{"compound": "rubidium mercury telluride (RbHgTe)", "space_group": "Imm2, No. 44", "method": "r2SCAN+rVV10", "volume [Å3/atom]": 34.8}